Calculated properties

1. Fe5Ge (P-3m1), -0.5% biaxial strain in the (11-20) plane: PET-OMat-S (machine-learned potential) strain-induced change in total energy 0.532 meV atom⁻¹, direction-averaged in-plane stress σ$_{ip}$ (positive for tension) -1.474 GPa
2. rhombohedral Mn$_{3}$HgS$_{2}$Se$_{2}$ (R3m, #160): SevenNet-0 (machine-learned potential) Hill-averaged shear modulus G$_{H}$ 12.54 GPa, VRH Young's modulus 34.84 GPa, second-order elastic constant C$_{11}$ 71.48 GPa, second-order elastic constant C$_{12}$ 43.63 GPa, second-order elastic constant C$_{13}$ 40.03 GPa, second-order elastic constant C$_{33}$ 79.96 GPa
3. cubic Pb$_{2}$TiSnO$_{6}$ (Fm$\bar{3}$m, #225): SevenNet-0 (machine-learned potential) Hill-averaged shear modulus G$_{H}$ 65.77 GPa, VRH Young's modulus 174.1 GPa, second-order elastic constant C$_{11}$ 275.6 GPa, second-order elastic constant C$_{12}$ 109.1 GPa, second-order elastic constant C$_{44}$ 56.15 GPa, isotropic Poisson ratio (VRH) 0.324
4. TaNbRuCo3 (R3m): GGA-PBEsol volume per atom 13.0 A^3/atom
5. monoclinic HfTi$_{2}$PdNi$_{3}$P$_{4}$ (Pm, #6): HSE ΔH$_{f}$ -1.06 eV per atom
6. tetragonal Sc$_{2}$Rh$_{4}$GaAl (P4/mmm, #123): r²SCAN volume per atom 14.8 A^3/atom
7. 1T-vanadium diselenide: GGA-PBEsol N(E) within ~0.2 eV of E$_{F}$ 0.553 states/eV per atom, Fermi velocity averaged over the Fermi surface 2.900 10⁵ m/s, spin polarization around the Fermi energy 1.61 %, maximum local spin moment 0.749 μ_B
8. β-Nb2C (P-31m), +3.38% shear strain between [11-20] and [1-100]: MS2 calculated band gap 0.00 eV; vs observed: unstrained NbC0.5 (alloy, orthorhombic): band gap = 0 eV (a metal, no gap)
9. orthorhombic Pt$_{4}$Cu$_{3}$Ag$_{2}$ (Imm2, #44), on the lattice of Rh4Cu3Ag2: r²SCAN calculated band gap 0.00 eV
10. tetragonal Pd$_{2}$Pt$_{3}$Ni$_{2}$ (I4mm, #107), on the lattice of Co2Pt3Ni2: HISS N(E) within ~0.2 eV of E$_{F}$ 0.471 states/eV per atom, spin polarization around the Fermi energy -53.80 %, maximum local spin moment 0.999 μ_B
11. orthorhombic Mo$_{3}$SiC (Cmcm, #63), on the lattice of Ta3SiC: r²SCAN N(E) within ~0.2 eV of E$_{F}$ 0.713 states/eV per atom
12. AgAuNiIn (P3m1): HSE calculated band gap 0.00 eV
13. hexagonal LaHgGa (P6$_{3}$/mmc, #194): GGA-PBEsol volume per atom 24.4 A^3/atom
14. tetragonal GeSnTe$_{2}$ (P4/mmm, #123): PET-OMat-S (machine-learned potential) second-order elastic constant C$_{44}$ 12.72 GPa, isotropic Poisson ratio (VRH) 0.264, aggregate compressional wave velocity V$_{P}$ 3.459 km/s, transverse elastic wave velocity in the polycrystal 1.959 km/s, θ$_{D}$ from elastic constants 208.6 K
15. tetragonal Fe$_{5}$CoRh$_{2}$ (I4/mmm, #139), -2.25% biaxial strain in the (001) plane, other dimensions held: HISS calculated band gap 0.00 eV
16. YAlO2S (P4mm), -2.4% biaxial strain in the (001) plane: HSE strong-absorption onset (α = 10 μm⁻¹) 5.514 eV, reflectivity at 589 nm 12.18 %, index of refraction n for 589 nm light 2.072, optical extinction coefficient at a wavelength of 589 nm 0.000, index of refraction n for 193 nm light 2.800, optical extinction coefficient at a wavelength of 193 nm 0.415
17. rhombohedral BaCa$_{2}$Cu$_{2}$Ga$_{2}$ (R$\bar{3}$m, #166): GGA-PBEsol N(E) within ~0.2 eV of E$_{F}$ 0.752 states/eV per atom
18. tetragonal CrPt$_{4}$NiP (P4/mmm, #123): PBEsol+DMFT largest long-lived d-shell local moment in the paramagnetic state 3.475 μ_B, largest equal-time local magnetic moment of any d shell 3.717 μ_B
19. cubic FeCu$_{7}$ (Fm$\bar{3}$m, #225): GGA-PBEsol (remark: not the ground state) volume per atom 11.4 A^3/atom
20. rhombohedral CsHgN$_{3}$O$_{6}$ (R3, #146), -3% biaxial strain in the (0001) plane: WC (remark: doubtful) direction-averaged hole mass m$_{h}$ (harmonic mean) 1.267 mₑ
21. tetragonal Pb$_{2}$RuTaO$_{6}$ (P4/mmm, #123), at 15 GPa: HSEsol net spin moment 0.10 μB per atom
22. tetragonal Nb$_{7}$Ge (I4/mmm, #139), +3% uniaxial strain along [110]: GGA-PBEsol calculated band gap 0.00 eV
23. trigonal Hf$_{2}$SnSe$_{6}$ (P$\bar{3}$1m, #162): r2SCAN+rVV10 volume per atom 25.9 A^3/atom
24. trigonal Sc$_{2}$Au$_{4}$Cd$_{3}$ (P$\bar{3}$m1, #164): r²SCAN N(E) within ~0.2 eV of E$_{F}$ 0.495 states/eV per atom
25. hexagonal NiZn$_{2}$Al (P6$_{3}$/mmc, #194): LAK N(E) within ~0.2 eV of E$_{F}$ 0.241 states/eV per atom
26. cubic PbSiO$_{4}$ (F$\bar{4}$3m, #216): HSE calculated direct band gap 3.044 eV
27. Ba2SrCdTe4 (P2/m): LDA volume per atom 35.6 A^3/atom
28. monoclinic Ni$_{2}$Pd$_{5}$ (C2/m, #12): MACE-MPA-0 (machine-learned potential) volume per atom 14.3 A^3/atom
29. Cu6TaVTe8 (P-4m2): MACE-MPA-0 (machine-learned potential) bulk elastic modulus 29 GPa
30. Ta5CN4 (R-3m): LDA (VWN) N(E) within ~0.2 eV of E$_{F}$ 0.360 states/eV per atom
31. tetragonal chromium(II) oxide (P4$_{2}$/mmc, #131), -1.6% biaxial strain in the (001) plane: r²SCAN maximum local spin moment 3.374 μ_B, strain-induced change in total energy 3.727 meV atom⁻¹, direction-averaged in-plane stress σ$_{ip}$ (positive for tension) -2.908 GPa
32. TaNbSn4 (I422), +1.5% biaxial strain in the (110) plane: PBEsol+DMFT largest long-lived d-shell local moment in the paramagnetic state 0.164 μ_B, largest equal-time local magnetic moment of any d shell 1.733 μ_B, effective mass enhancement 1.053